gaseous Sb(NMe2)3, name: tris(dimethylamido)antimony by binary-encounter-Bethe (BEB) theory on Hartree-Fock orbitals with an ωB97M-V threshold (remark: not checked against measurements) -> total electron ionization cross section at 8 eV 0.0974 Å², total electron ionization cross section at 10 eV 0.777 Å², total electron ionization cross section at 12 eV 1.93 Å², total electron ionization cross section at 15 eV 4.25 Å², total electron ionization cross section at 20 eV 9.96 Å², total electron ionization cross section at 30 eV 18.7 Å²
gaseous TaCl(OMe), name: chloro(methoxo)tantalum by binary-encounter-Bethe (BEB) theory on Hartree-Fock orbitals with an ωB97M-V threshold (remark: not checked against measurements; Hartree-Fock's electronic state may differ from DFT's; a ground state's spin is unsure; spin-contaminated) -> total electron ionization cross section at 8 eV 0.0637 Å², total electron ionization cross section at 10 eV 0.605 Å², total electron ionization cross section at 12 eV 1.25 Å², total electron ionization cross section at 15 eV 2.81 Å², total electron ionization cross section at 20 eV 5.51 Å², total electron ionization cross section at 30 eV 9.13 Å²